Within HSE06, triclinic Ga2Ru3Ge3 (space group #2) is found to have a calculated band gap of 0.3 eV.